{"formula": "a free-standing (101) film of 8 cation layers cut from polar orthorhombic (Pca21) Hf0.5Zr0.5O2", "case": "polar axis c, Hf and Zr in alternate planes, with 3 × (O added as a peroxide) on each face per 37 Å² cell", "xc": "r2SCAN+rVV10", "remark": "not checked against measurements", "E_rel of the parent crystal (reference: bulk monoclinic P21/c) [meV per cation]": 38.7, "vacuum level difference between the polar faces (positive minus negative) [eV]": -1.91}
{"formula": "amorphous HfO₂ surface at a coverage of 6.7 F atoms per nm²", "case": "F atom (bonded to 2 Hf of the surface) of reacted ClF3 (split into ClF2 (on Hf) and F (on Hf)), 0.84 nm⁻² coverage", "xc": "PBEsol ΔSCF on r2SCAN+rVV10 geometries", "remark": "not checked against measurements; one small patch, and a learned potential made the glass; the surface is metastable, as it has a lower form; other products may be lower", "E_B(F 1s) minus mean E_B of the 3 F bonded to Cl in gaseous ClF₃ [eV]": -3.20}
{"formula": "ruthenium monosilicide", "sg": "Pm3̄m", "case": "(110) equi-biaxial tensile straining with free Poisson relaxation perpendicular to the plane", "xc": "DFT (r2SCAN)", "remark": "run without spin, though a magnetic state lies lower at the highest stress", "smallest elastic wave modulus when biaxially strained by 4% [GPa]": 57.6}
{"formula": "zircon-type hafnium orthosilicate", "case": "N_O–F_O pair, charge +1, spin 1/2, about Cs symmetry, nucleus: F with 1 Si at 1.66 Å and 2 Hf at 2.31 to 2.61 Å, part of the defect, 2.58 Å from the atom with the most spin", "xc": "DD-PBE0 on HSE06 geometries", "a_iso(¹⁹F) [MHz]": -14.9, "¹⁹F dipolar hyperfine coupling T (A∥ = A_iso + 2T) [MHz]": 2.09, "Voronoi spin population of the atom [electrons]": -0.001}
{"formula": "bilayer WSSe with the Se–Se interface (S–W–Se/Se–W–S) and AbA BcB stacking", "case": "-4% in-plane biaxial strain, sites labeled bottom to top, uppercase for anions and lowercase for cations", "xc": "rev-vdW-DF2 with spin-orbit coupling", "remark": "not checked against measurements", "valence band splitting at the K point (top two bands) [meV]": 35, "ΔV (electrostatic potential averaged over atomic sites, top layer − bottom layer) [mV]": -19.5}
{"formula": "copper dialuminide", "sg": "I4/mcm", "case": "randomly distributed substitutional Zr on Al sites, 9% of Al sites, equivalent to 6.2 per 100 total lattice sites, no thermal vibrations, isotropic average", "xc": "LDA + Kubo-Greenwood on PBEsol geometries", "remark": "many defects may have changed form on relaxing; not fully relaxed", "ρ_res [μΩ cm]": 69.6, "residual resistivity per unit defect concentration [μΩ cm per % of sites]": 11}
{"formula": "low quartz (silicon dioxide)", "case": "Tc_Si center, charge 0, spin 1/2, about C2 symmetry, nucleus: O with 2 Si at 1.62 Å, 3.5 Å from the atom with the most spin, mean of 2 alike", "xc": "r2SCAN on HSE06 geometries", "remark": "the ground state is unsure; in a test radical the isotropic part was over 25% off the all-electron value", "Fermi contact hyperfine coupling a_iso of ¹⁷O [MHz]": -0.33, "A_dip(¹⁷O) (A∥ = A_iso + 2A_dip) [MHz]": -0.33}
{"formula": "hydroxylated rutile SnO₂(110) with 4.7 terminal OH and 4.7 μ-OH per nm²", "case": "reaction O-H* + Sn(OMe)4 → O-Sn(OMe)3* + MeOH (first ligand exchange), surface supercell of 1.29 nm²", "xc": "transition-state theory on HSE06-D3(BJ)//r2SCAN+rVV10", "remark": "r2SCAN+rVV10 missed its lab check on barriers; a barrierless path may exist; a lower path may exist; other bonds change too; sensitive to the slab's thickness; the products lie above the transition state", "log10 of the rate coefficient in s⁻¹ for crossing the barrier out of the adsorbed state at 100 °C": 5.4, "log10 of the rate coefficient in s⁻¹ for crossing the barrier out of the adsorbed state at 200 °C": 7.0, "log10 of the rate coefficient in s⁻¹ for crossing the barrier out of the adsorbed state at 300 °C": 8.0, "log10 of the rate coefficient in s⁻¹ for crossing the barrier out of the adsorbed state at 400 °C": 8.7}
{"formula": "reaction HfCpCl2* → HfCpCl* + Cl* on Hf/N-terminated HfN(100)", "xc": "rev-vdW-DF2", "remark": "this method missed its lab check", "activation energy (E_a) relative to the adsorbed reactant state [eV]": 0.48}
{"formula": "the first transition state in the aqueous cleavage of the Si-Si bond of SiH-Si under the dimer of a nine-atom cage cut from Si(100) and capped with H (a cluster model of silicon) by HF2⁻", "case": "3 further explicit waters, etchant at 1 mol/L, associative path; at this point: Si-F forms and 2 H transfers", "xc": "ωB97M-V/SMD//B3LYP-D4", "Si(central)–Si(leaving) Wiberg index": 0.76, "IAO charge on the central Si atom [e]": 0.45, "partial charge on the leaving silicon from intrinsic atomic orbital analysis [e]": 0.03, "WBI(Si–F, forming)": 0.32}
{"formula": "NO adsorbed on Ir(111) precovered with 1.9 (EtCp) per nm²", "case": "1.61 nm² cell", "xc": "rev-vdW-DF2", "remark": "the layer rearranges into a lower form than its reference", "minimum adsorbate–surface N–Ir distance [angstrom]": 2.06, "nitrogen–oxygen bond length in the adsorbate [angstrom]": 1.24}
{"formula": "the gas-phase dissociative ionization e⁻ + CrO2(NMe2)2 → CrO(NMe2)2 + O⁺ + 2 e⁻", "xc": "B2GP-PLYP-D3(BJ)//ωB97X-D3(BJ)", "remark": "not checked against measurements; the double hybrid and the other functionals disagree; spin-contaminated", "thermodynamic threshold energy at 0 K [eV]": 20.42}
{"formula": "gaseous CaO", "case": "name: calcium monoxide", "xc": "binary-encounter-Bethe (BEB) theory on G0W0 levels//ωB97X-D3(BJ)", "remark": "not checked against measurements", "total electron-impact ionization cross section at 50 eV [Å²]": 9.15, "total electron-impact ionization cross section at 70 eV [Å²]": 8.98, "total electron-impact ionization cross section at 100 eV [Å²]": 8.32, "total electron-impact ionization cross section at 200 eV [Å²]": 6.27, "total electron-impact ionization cross section at 500 eV [Å²]": 3.56, "total electron-impact ionization cross section at 1000 eV [Å²]": 2.12}
{"formula": "Si3Ge (P-4m2) with Pb on 1.04% of the Si sites (3.8×10²⁰ cm⁻³)", "case": "ordered alloy, periodic array of neutral dopants, site beside 2 Si and 2 Ge, at the undoped r2SCAN lattice, site symmetry mm2, no spin-orbit coupling", "xc": "HSE06 on r2SCAN geometries", "remark": "not checked against measurements; another form is close in energy, and other methods may prefer it", "conduction band velocity normalized to the undoped band's at the level one electron per dopant would reach (corrected for the dopant array's band folding)": 0.99, "unfolded CB spectral weight at E_F assuming 1 e⁻ per dopant [%]": 98, "site-projected CB weight on Pb (at the filling level for 1 electron/dopant) [%]": 0.8, "host CB weight on the substitution site before doping (at E_F for one electron per dopant) [%]": 0.7}
{"formula": "interface-adjacent O vacancy for o-Hf₀.₅Zr₀.₅O₂(100) on a-Al₂O₃", "case": "within non-crystalline Al₂O₃, 0.0 Å from interface no. 1", "xc": "TASK", "remark": "one site in one model; one charge is only metastable; the same calculation in HSE06 missed its lab check", "defect charge transition energy (-1/-2) above the valence band edge of orthorhombic Hf₀.₅Zr₀.₅O₂ [eV]": 5.23}
{"formula": "hydroxylated anatase TiO₂(001), OH_t density = 4.7 nm⁻² (t = terminal)", "case": "reaction O-H* + O-Ti(OH)3* → (O)2Ti(OH)2* + H2O (condensation; following O-H* + TiCl4 → O-TiCl3* + HCl and then O-TiCl3* + H2O → O-TiCl2(OH)* + HCl and then O-TiCl2(OH)* + H2O → O-TiCl(OH)2* + HCl and then O-TiCl(OH)2* + H2O → O-Ti(OH)3* + HCl; the grafted Ti is bonded to two O of the surface), surface supercell of 1.28 nm²", "xc": "r2SCAN+rVV10", "R(H-O) in the transition-state geometry, new bond [angstrom]": 1.14, "d(O–H) at the TS (bond cleaved) [angstrom]": 1.34, "d(Ti–O) at the TS (bond cleaved) [angstrom]": 1.99, "lower bound on the imaginary frequency of the transition state [cm-1]": 482}
{"formula": "aluminium nitride", "case": "Ge_Al–Be_Al pair, charge state +1, total spin 1/2, approximate point group C1", "xc": "r2SCAN on HSE06 geometries", "net unpaired spin on all aluminum atoms combined [electrons]": 0.00, "net unpaired spin on all beryllium atoms combined [electrons]": 0.01, "net unpaired spin on all germanium atoms combined [electrons]": 0.00, "net unpaired spin on all nitrogen atoms combined [electrons]": 0.99}
{"formula": "wurtzite-phase ZnO (0001) layer between two grounded O-terminated IrO₂ (101) contacts", "case": "8 cation planes thick, rutile IrO2 strained to fit the film, abrupt single-domain model", "xc": "r2SCAN+rVV10", "remark": "not checked against measurements", "lower principal misfit strain in the electrode fitted to the film (+ tensile, − compressive) [%]": -4.2, "maximum principal strain of the electrode matched to the film (tensile positive) [%]": 1.6}
{"formula": "vanadium disilicide", "sg": "P6₂22", "case": "freestanding 0.41 nm thick membrane with (101̄1) surface orientation, made, 9 atomic planes, both surfaces truncated at the Si plane 0.60 Å above the next Si plane, current in the [112̄3̄] direction at 300 K", "xc": "DFT (r2SCAN)", "remark": "not checked against measurements; magnetic here, unlike the bulk, perhaps spuriously", "width-normalized ballistic conductance at ΔE_F = -0.2 eV [G₀/nm]": 1.18, "width-normalized ballistic conductance at ΔE_F = -0.1 eV [G₀/nm]": 1.61, "width-normalized ballistic conductance at ΔE_F = +0.1 eV [G₀/nm]": 0.943, "width-normalized ballistic conductance at ΔE_F = +0.2 eV [G₀/nm]": 0.975}
{"formula": "P42/nmc-phase Hf₀.₅Zr₀.₅O₂ whose cation sites are 3.12% Sc and whose anion sites are 1.56% H", "case": "zero pressure, one Zr₁₆Hf₁₅ScO₆₃H SQS", "xc": "DFT (LDA)", "remark": "not checked against measurements", "shortest pseudocubic lattice parameter [angstrom]": 5.015, "median of the three pseudocubic lattice parameters [angstrom]": 5.015, "length of the longest pseudocubic cell edge [angstrom]": 5.099}
{"formula": "Si(100)-(2×1):H with one H bonded to each Si of every dimer", "case": "band of the C-C stretch of CH bonded to two C and Hf (mixed with the bend of CH bonded to two C and Hf; C-C stretch of CH3 bonded to C; the highest in wavenumber of 3 such; 2 modes per cell) at the reacting site after the step Si-H* + Hf(MeCp)2Me(OMe) → Si-Hf(MeCp)2(OMe)* + CH4, simulation cell of 1.2 nm²", "xc": "rev-vdW-DF2", "remark": "the product may have lower forms", "harmonic freq. (intensity-weighted avg.) [cm-1]": 1488}
{"formula": "PH3 adsorbed on diamond(111), with one H on each top C atom", "case": "coverage 1.14 per nm², intact", "xc": "r2SCAN+rVV10", "q_ads (Bader, net) [e]": -0.01, "vacuum level shift upon adsorption [eV]": -0.05}
{"formula": "gaseous AsS2", "case": "name: arsenic disulfide", "xc": "G0W0@ωB97X-D3(BJ)//ωB97X-D3(BJ)", "remark": "not checked against measurements", "IE of occupied level 7, numbered from the top with degenerate levels merged [eV]": 13.4, "IE of occupied level 8, numbered from the top with degenerate levels merged [eV]": 16.9, "IE of occupied level 9, numbered from the top with degenerate levels merged [eV]": 17.5, "IE of occupied level 10, numbered from the top with degenerate levels merged [eV]": 21.6, "IE of occupied level 11, numbered from the top with degenerate levels merged [eV]": 22.1, "IE of occupied level 12, numbered from the top with degenerate levels merged [eV]": 24.0}
{"formula": "H diffusion along the coherent interface of Rh(111) with Ru(0001)", "case": "commensurate 1:1 supercell, rotated 0°, with Ru strained -0.6%/-0.6%", "xc": "DFT (r2SCAN)", "remark": "this method missed its lab check; an idealized interface", "energy of the segregated solute minus that at its most stable site in bulk Rh [eV]": -0.04}
{"formula": "Si on Ga's site with added H near the interface of Si3N4 on the polar faces of GaN", "case": "interface 1 (Si₃N₄ on Ga-polar GaN(0001)), 5.9 Å into the GaN", "xc": "DFT (r2SCAN)", "remark": "one site in one model; a metastable level in HSE06; the passivant doesn't stay bonded at the defect; the same calculation in HSE06 missed its lab check", "E(+2/+1) − E_V, with E_V of GaN [eV]": 2.16, "E(+1/0) − E_V, with E_V of GaN [eV]": 1.52}
{"formula": "gaseous Ga2(C7H16NO2)2(Me)4 (C7H16NO2 has SMILES COCCNCC(C)(C)[O-])", "case": "from the crystal with space group P-1, 2 formula units per primitive cell, hypothetical packing copied from the Al analogue", "xc": "rev-vdW-DF2", "dipole moment μ [D]": 0.48, "⟨Ga–O⟩ [angstrom]": 2.037, "⟨Ga–C⟩ [angstrom]": 1.986, "⟨Ga–N⟩ [angstrom]": 2.413}
{"formula": "the reaction Rh(acac)(cod)* → Rh(CH3C(O)CHC(CH2)O)(cod)* + H* on Rh(211) precovered with 7.9 O per nm²", "case": "1.78 nm² cell, acac: acetylacetonate, cod: 1,5-cyclooctadiene", "xc": "harmonic transition-state theory on r2SCAN+rVV10//rev-vdW-DF2", "remark": "the same calculation in rev-vdW-DF2 missed its lab check on clean surfaces' barriers; the surface itself rearranges; the slab's lower magnetic state isn't used; may be too fast, as any rise to the separated fragments isn't counted", "log10(k_1/s⁻¹), forward step, T = 200 °C": -1.4, "log10(k_1/s⁻¹), forward step, T = 300 °C": 1.1, "log10(k_1/s⁻¹), forward step, T = 400 °C": 2.9}
{"formula": "sinoite (disilicon dinitride oxide)", "case": "B_Si center, net magnetization 1 μB (q = 0), 0 μB (q = -1)", "xc": "DFT (r2SCAN)", "remark": "such energies were too low in their lab check", "vertical emission energy for radiative capture of an electron by the defect in charge state 0 [eV]": 4.42, "vertical photoionization energy for hole emission from charge state 0 [eV]": 1.20}
{"formula": "amorphous Ga-Zn oxide (Ga:Zn = 1:1)", "case": "O atom (bonded to 1 Ga and 3 Zn; 3.50 Å from the defect) at interstitial H (charge +1; as a hydroxyl; nearest metals Ga at 2.4 Å, Zn at 2.6 Å, Ga at 2.7 Å, Zn at 2.9 Å and Ga at 3.1 Å)", "xc": "HSE06 on r2SCAN geometries", "remark": "such values missed their lab check; a learned potential made the glass; the sign means little, as η is near 1", "oxygen-17 quadrupolar coupling C_Q [MHz]": 2.92}
{"formula": "hydrogenated amorphous silicon carbide (a-SiC:H, 42 at.% H, Si₄₀C₄₄H₆₀ cell)", "case": "reaction Si-CH3 + H2S → Si-SH + CH4 of one molecule with one Si-CH3 bond, one Si–C bond (1.85 Å, chosen for a low saddle-point energy), Si under attack 4-fold coordinated by C, leaving C shared by 3 H and 1 Si at 105°, 111° and 116° to the bond", "xc": "rev-vdW-DF2 on r2SCAN+rVV10 geometries", "remark": "barely checked against measurements; the glass is a bond-switching model; probably about 0.2 eV too low, to judge by coupled cluster on molecules", "transition-state energy relative to the gas-phase molecule and pristine glass [eV]": 1.85, "activation energy relative to the molecule's lowest-energy state next to the bond [eV]": 1.73}
{"formula": "gas-phase protolysis Ru(acac)2(CO)2 + N2H4 → Ru(NH2NH)(acac)(CO)2 + Hacac", "case": "Hacac: acetylacetone (enol), acac: acetylacetonate", "xc": "transition-state theory with Eckart tunneling on PBE0-D3(BJ)//ωB97X-D3(BJ)", "remark": "the same calculation in ωB97M-V missed its lab check on rates", "log10 of the bimolecular rate constant in cm³/(molecule·s) at 100 °C (high-pressure limit)": -27.1, "log10 of the bimolecular rate constant in cm³/(molecule·s) at 200 °C (high-pressure limit)": -24.5, "log10 of the bimolecular rate constant in cm³/(molecule·s) at 300 °C (high-pressure limit)": -22.7, "log10 of the bimolecular rate constant in cm³/(molecule·s) at 400 °C (high-pressure limit)": -21.5}
{"formula": "H₃PO₄-induced splitting of Si(OH)F₂-OSiH₃ (SiO₂ model cluster) at its Si–O bond under aqueous conditions", "case": "plus 6 explicit H2O, etchant conc. 1 M, proceeding associatively", "xc": "ωB97M-V/SMD//B3LYP-D4", "remark": "this method missed its lab check", "gas-phase electronic contribution to ΔG‡ at 25 °C [kJ mol⁻¹]": 5.3, "continuum solvation correction ΔΔG_solv to the free-energy barrier at 25 °C [kJ mol⁻¹]": -21.2, "ΔZPE term of the free-energy barrier ΔG‡ at 25 °C [kJ mol⁻¹]": 12.4, "thermal enthalpy correction to ΔG‡ (excluding ZPE) at 25 °C [kJ mol⁻¹]": -2.6, "contribution of the entropy of activation to ΔG‡ at 25 °C (−TΔS‡) [kJ mol⁻¹]": 63.5}